Simulation summary

## CaAlF6 (Fm-3m, cubic), ε_[111] = +0.75%, uniaxial
DFT (r2SCAN) results
lattice constant a: 8.074 Å
density: 2.285 g/cm³
mean distance to the nearest neighbour: 1.849 Å
shortest distance from Ca to its first shell of neighbours: 2.245 Å
longest distance from Ca to its first shell of neighbours: 2.245 Å
mean transverse strain: -0.337 %